Calculated properties

- IrNi3Si4Y2 (P-4m2, tetragonal): DFT-r2SCAN principal EFG component V_zz at the Ir site -11.3 ×10²¹ V/m², EFG asymmetry (Ir) 0.00, magnitude of C_Q(Ir) 223 MHz, highest-frequency Ir NQR line 112 MHz
- InS3Sc (P21/m, monoclinic): r²SCAN with spin–orbit coupling intrinsic S(900 K) along the σ_max axis -705 uV/K, S (undoped, second-best conducting axis, 900 K) -282 uV/K, zero-doping Seebeck coefficient at 900 K in the third most conductive principal direction 737 uV/K
- Ga2MoO6 (P42/mnm): HSE06 with spin–orbit coupling undoped Seebeck coefficient at 900 K -519 uV/K
- Pt4AuZn10 (R-3m): DFT-r2SCAN principal EFG component V_zz at the Au site 7.14 ×10²¹ V/m², EFG asymmetry (Au) 0.00, magnitude of C_Q(Au) 94.4 MHz, highest-frequency Au NQR line 47.2 MHz
- BaSr2Te3 (P-3m1, trigonal), mobile holes (h⁺): r²SCAN with spin–orbit coupling S (300 K, doping 1e+21 cm⁻³) 25 uV/K
- Ga2In6Mg (Immm, orthorhombic): DFT-r2SCAN E_above_hull 85 meV/atom
- Pb2ZrTiO6(100) [perovskite (110)]/Ag2SO4(011) interface: r²SCAN+rVV10 with HSE06 band edges (remark: this method missed its lab check) conduction band offset of Pb2ZrTiO6 with respect to Ag2SO4 0.95 eV
- AuBi2Sr4 (R-3m, rhombohedral), Au-197 Mossbauer data: r²SCAN+rVV10 quadrupole splitting (QS) at the Au site 0.01 mm/s
- Pr2(HPO3)3·H2O (P21/c, monoclinic), substitutional Ca impurity at the Pr site (Ca(Pr)), position 4e, fractional coordinates 0.09, 0.21, 0.46, with the crystal's decomposition phases as atomic reservoirs: r²SCAN with HSE06 band edges (remark: further charges may be stable) energy of defect formation with the Fermi level at the gap centre 0.38 eV
- Sr2GaTaO6 (I4/m), Cr on Ta's site, in the growth that favours it most: r²SCAN with HSE06 band edges energy of defect formation with the Fermi level at the gap centre 0.00 eV
- BiCuP2Se6 (R-3, rhombohedral): r²SCAN with spin–orbit coupling (remark: The undoped crystal's own electrons and holes change the coefficient by 10 μV/K or more up to 10¹⁸ per cm³ at 900 K, and the second set's often at heavier doping and lower temperature too. Those values hang on the gap, and on giving electrons and holes the same relaxation time. r2SCAN usually makes a gap too narrow) intrinsic Seebeck coefficient along the a axis at 600 K -568 uV/K, intrinsic Seebeck coefficient along the c axis at 600 K 375 uV/K
- GdH9Re (P63/mmc, hexagonal): r²SCAN shifted to the HSE06 gap 589 nm refractive index 1.84
- BiF7K3 (Cm, monoclinic): DFT-HSE06 maximum absolute local magnetic moment on Bi (atomic-sphere integration) 0.16 μB, maximum absolute local magnetic moment on F (atomic-sphere integration) 0.12 μB
- MgIrF6 (R-3): DFT-r2SCAN magnitude of C_Q(Ir) 896 MHz, highest-frequency Ir NQR line 448 MHz
- AsTe (C2, monoclinic): r²SCAN+rVV10 shifted to the HSE06 gap optical absorption coefficient for vertical transitions at a wavelength of 589 nm 33 per μm
- Mg2SiO4 (Cmc21), Cl on O's site, site 4a at 0 0.45 0.98, in the growth that favours it most: r²SCAN with HSE06 band edges (remark: further charges may be stable) energy of defect formation with the Fermi level at the gap centre 2.78 eV
- monoclinic ZrO2 (P21/c), interstitial H next to interstitial O: DFT-HSE06 E_bind for Fermi level at the host's own trapped hole's level (isolated defects minus complex) -0.17 eV
- ordered Mg0.5Zn0.5S (P-4m2, tetragonal), substitutional Mn impurity at the Mg site (Mn(Mg)), under the most favorable growth conditions for the defect: r²SCAN with HSE06 band edges energy of defect formation with the Fermi level at the gap centre 0.01 eV
- weberite CuF7GaNa2, neutral Cu vacancy defect (Vac(Cu)), 4b lattice site, (x, y, z) = (0, 0.5, 0), Cu-rich chemical potential limit: DFT-r2SCAN (remark: ends as Na on Cu's site beside a vacancy of Na) formation enthalpy 1.96 eV
- Au2Ba3Rh2 (C2/m, monoclinic): DFT-r2SCAN E_above_hull 13 meV/atom
- BaIn2O4 (P21/c, monoclinic), interstitial Ba (Ba(i)), under the most favorable growth conditions for the defect: r²SCAN with HSE06 band edges (remark: further charges may be stable) E_form at the VBM (q = +2) -0.77 eV
- C5H6BiCl4N (Cc, monoclinic), mobile electrons: r²SCAN with spin–orbit coupling maximum PF/τ at 600 K 6.3 ×10¹⁰ W/(m K² s), maximum PF/τ at 900 K 6.5 ×10¹⁰ W/(m K² s)
- ordered Ga0.5Al1.5O3 (R-3, rhombohedral), mobile holes (h⁺): HSE06 with spin–orbit coupling maximum PF/τ at 900 K 43 ×10¹⁰ W/(m K² s)
- Co15Fe2Y2 (R-3m, rhombohedral): r²SCAN with spin–orbit coupling orbital moment of Y for c-axis magnetisation -0.023 μB, orbital moment of Fe for c-axis magnetisation 0.064 μB, local orbital moment on Fe for spin quantisation along the a axis 0.061 μB
- MoP (P-6m2, hexagonal), dilute substitutional O impurity at the P site (O(P)): DFT-r2SCAN solution enthalpy at the solid solubility limit 2.47 eV, solute misfit volume -2.4 Å³ per solute atom, vacancy–solute binding energy at the most strongly binding neighbor site 0.85 eV
- B6O12SZn4 (I-43m, cubic), 300 K: DFT-r2SCAN frequency below which phonons contribute 50% of κ_L in 100 nm grains 99 cm⁻¹, frequency below which phonons contribute 90% of κ_L in 100 nm grains 560 cm⁻¹
- Mg3IrAg2In3 (P-62m): DFT-r2SCAN principal EFG component V_zz at the Ir site 3.09 ×10²¹ V/m², EFG asymmetry (Ir) 0.00
- Ag3Au4La2 (Fmmm, orthorhombic), Au-197 Mossbauer data: DFT-r2SCAN quadrupole splitting (QS) at the Au site -1.61 mm/s, principal EFG component V_zz at the Au site -13.7 ×10²¹ V/m², EFG asymmetry (Au) 0.81
- FeLa (Fmmm, orthorhombic): r²SCAN with spin–orbit coupling local orbital moment on Fe for spin quantisation along the a axis 0.040 μB, orbital moment of Fe for c-axis magnetisation 0.035 μB
- MgOs3B4 (Cmcm), electrons: r²SCAN with spin–orbit coupling (remark: The undoped crystal's own electrons and holes change the coefficient by 10 μV/K or more up to 10²¹ per cm³ at 300 K, up to 10²¹ at 600 K and up to 10²¹ at 900 K, and the second set's often at heavier doping and lower temperature too. Those values, of which some even have their sign reversed, hang on the overlap, and on giving electrons and holes the same relaxation time. r2SCAN can close a real gap. HSE06 gives these bands no gap) S (900 K, doping 1e+18 cm⁻³) 1 uV/K, S (900 K, doping 1e+19 cm⁻³) 1 uV/K
- Mg5AgAu2 (Pbam): DFT-r2SCAN EFG asymmetry (Ag) 0.14, principal EFG component V_zz at the Au site -4.44 ×10²¹ V/m², EFG asymmetry (Au) 0.69, magnitude of C_Q(Au) 58.7 MHz, highest-frequency Au NQR line 31.6 MHz
- Ca3LaP2N (Immm), holes: HSE06 with spin–orbit coupling maximum PF/τ at room temperature 11 ×10¹⁰ W/(m K² s), maximum PF/τ at 600 K 32 ×10¹⁰ W/(m K² s), maximum PF/τ at 900 K 55 ×10¹⁰ W/(m K² s)